Simulation summary

[r2SCAN shifted to the HSE06 gap] Ag3SbO4 in P4122: refractive index at 589 nm (E ⊥ c) = 2.55, index of refraction for c-polarized light (589 nm) = 2.68
[r2SCAN shifted to the HSE06 gap] Ta2In3Cu3S8 in No. 5: 589 nm refractive index for polarization 47° off the c-axis = 2.75, real part of the refractive index at 589 nm with the electric field 41° off the a axis = 2.83, index of refraction along b at a wavelength of 589 nm = 2.87
[r2SCAN+rVV10 shifted to the HSE06 gap] C18H18O6Zn in No. 5: real part of the refractive index at 589 nm with the electric field 11° off the a axis = 1.87, 589 nm refractive index for polarization 22° off the c-axis = 1.90, index of refraction along b at a wavelength of 589 nm = 1.98
[r2SCAN shifted to the HSE06 gap] RbLiSO3·2H2O in No. 8: 589 nm refractive index for polarization 44° off the c-axis = 1.53, real part of the refractive index at 589 nm with the electric field 26° off the a axis = 1.57, index of refraction along b at a wavelength of 589 nm = 1.57
[r2SCAN+U shifted to the HSE06 gap] NaNiS2O8 in No. 147: refractive index at 589 nm (E ⊥ c) = 0.63, index of refraction for c-polarized light (589 nm) = 0.47
[r2SCAN shifted to the HSE06 gap] TlHgGaF6 in P312: refractive index at 589 nm (E ⊥ c) = 1.65, index of refraction for c-polarized light (589 nm) = 1.63
[r2SCAN+rVV10 shifted to the HSE06 gap] C12H8N4S4Zn in No. 15: principal refractive index at 589 nm (axis nearly normal to the ab plane) = 1.86, index of refraction along b at a wavelength of 589 nm = 1.87, real part of the refractive index at 589 nm with the electric field 7° off the a axis = 2.05
[r2SCAN+rVV10 shifted to the HSE06 gap] ZnAg2Br2Cl2 in No. 31: refractive index n along [100] at λ = 589 nm = 1.94, index of refraction along b at a wavelength of 589 nm = 1.96, index of refraction for c-polarized light (589 nm) = 1.97
[r2SCAN+rVV10 shifted to the HSE06 gap] C10H11N3OS in P-1: 589 nm refractive index for polarization 29° off the c-axis = 1.55, real part of the refractive index at 589 nm with the electric field 51° off the a axis = 1.88, n (λ = 589 nm, E at 35° to b) = 2.05
[r2SCAN shifted to the HSE06 gap] IrBa2O5 in No. 62: refractive index n along [100] at λ = 589 nm = 3.01, index of refraction along b at a wavelength of 589 nm = 3.04, index of refraction for c-polarized light (589 nm) = 2.85
[r2SCAN shifted to the HSE06 gap] Sr2ErRuO6 in P21/c: real part of the refractive index at 589 nm with the electric field 11° off the a axis = 2.34, index of refraction along b at a wavelength of 589 nm = 2.34, 589 nm refractive index for polarization 24° off the c-axis = 2.39
[r2SCAN shifted to the HSE06 gap] ZnMg2SrF8 in No. 65: refractive index n along [100] at λ = 589 nm = 1.42, index of refraction along b at a wavelength of 589 nm = 1.42, index of refraction for c-polarized light (589 nm) = 1.43
[r2SCAN+rVV10 shifted to the HSE06 gap] C22H22N6O4 in No. 2: real part of the refractive index at 589 nm with the electric field 43° off the a axis = 1.71, 589 nm refractive index for polarization 32° off the c-axis = 1.77, n (λ = 589 nm, E at 39° to b) = 1.96
[r2SCAN+rVV10 shifted to the HSE06 gap] C15H26O3S in No. 1: real part of the refractive index at 589 nm with the electric field 8° off the a axis = 1.63, 589 nm refractive index for polarization 18° off the c-axis = 1.65, n (λ = 589 nm, E at 39° to b) = 1.67
[r2SCAN shifted to the HSE06 gap] SnCr2Na2S6 in No. 12: index of refraction at 589 nm for light polarized perpendicular to the ab-plane = 2.46, index of refraction along b at a wavelength of 589 nm = 2.90, refractive index n along [100] at λ = 589 nm = 2.92
[r2SCAN+rVV10 shifted to the HSE06 gap] C30H40S2 in P-1: 589 nm refractive index for polarization 50° off the c-axis = 1.61, 589 nm refractive index for polarization 41° off the c-axis = 1.92, n (λ = 589 nm, E at 20° to b) = 2.09
[r2SCAN shifted to the HSE06 gap + spin-orbit coupling] AuRbCl2 in No. 166: refractive index at 589 nm (E ⊥ c) = 1.54, index of refraction for c-polarized light (589 nm) = 1.71
[r2SCAN+rVV10 shifted to the HSE06 gap] AmAl2Te4 in No. 125: refractive index at 589 nm (E ⊥ c) = 3.03, index of refraction for c-polarized light (589 nm) = 3.20
[r2SCAN+rVV10 shifted to the HSE06 gap] Mg3Cs2GeAs4 in No. 21: refractive index n along [100] at λ = 589 nm = 3.05, index of refraction along b at a wavelength of 589 nm = 2.76, index of refraction for c-polarized light (589 nm) = 3.06
[r2SCAN shifted to the HSE06 gap] RbBiCu2F8 in I422: refractive index at 589 nm (E ⊥ c) = 1.59, index of refraction for c-polarized light (589 nm) = 1.62
[r2SCAN shifted to the HSE06 gap] NaK3P2O6F2 in No. 164: refractive index at 589 nm (E ⊥ c) = 1.51, index of refraction for c-polarized light (589 nm) = 1.49
[r2SCAN+rVV10 shifted to the HSE06 gap] C11H8O3 in C2/c: index of refraction along b at a wavelength of 589 nm = 1.70, real part of the refractive index at 589 nm with the electric field 30° off the a axis = 1.76, 589 nm refractive index for polarization 32° off the c-axis = 1.87
[r2SCAN+rVV10 shifted to the HSE06 gap] CaSrAsI in No. 160: refractive index at 589 nm (E ⊥ c) = 2.65, index of refraction for c-polarized light (589 nm) = 2.58
[r2SCAN+U+rVV10 shifted to the HSE06 gap] LiTi2I6 in P-1: real part of the refractive index at 589 nm with the electric field 20° off the a axis = 2.25, n (λ = 589 nm, E at 16° to b) = 2.37, 589 nm refractive index for polarization 31° off the c-axis = 2.46
[r2SCAN shifted to the HSE06 gap] USrBa2O6 in No. 148: refractive index at 589 nm (E ⊥ c) = 1.97, index of refraction for c-polarized light (589 nm) = 1.95
[r2SCAN+rVV10 shifted to the HSE06 gap] Pb2Bi2S5 in P-3m1: refractive index at 589 nm (E ⊥ c) = 4.45, index of refraction for c-polarized light (589 nm) = 4.31
[r2SCAN+rVV10 shifted to the HSE06 gap] Ni3K2Te4 in No. 69: refractive index n along [100] at λ = 589 nm = 3.99, index of refraction along b at a wavelength of 589 nm = 4.06, index of refraction for c-polarized light (589 nm) = 3.67
[r2SCAN shifted to the HSE06 gap] PdZnCsF6 in No. 74: refractive index n along [100] at λ = 589 nm = 1.70, index of refraction along b at a wavelength of 589 nm = 2.02, index of refraction for c-polarized light (589 nm) = 1.70
[r2SCAN+rVV10 shifted to the HSE06 gap] Ca2Fr3Cl7 in No. 139: refractive index at 589 nm (E ⊥ c) = 1.68, index of refraction for c-polarized light (589 nm) = 1.69
[r2SCAN+rVV10 shifted to the HSE06 gap] TlHg2F in No. 59: refractive index n along [100] at λ = 589 nm = 3.31, index of refraction along b at a wavelength of 589 nm = 4.44, index of refraction for c-polarized light (589 nm) = 4.76
[r2SCAN+rVV10 shifted to the HSE06 gap] PdNi2Cs2S4 in No. 69: refractive index n along [100] at λ = 589 nm = 2.68, index of refraction along b at a wavelength of 589 nm = 2.83, index of refraction for c-polarized light (589 nm) = 2.60
[r2SCAN+rVV10 shifted to the HSE06 gap] C12H8MnN10 in P-1: 589 nm refractive index for polarization 35° off the c-axis = 1.62, real part of the refractive index at 589 nm with the electric field 8° off the a axis = 1.72, n (λ = 589 nm, E at 30° to b) = 1.98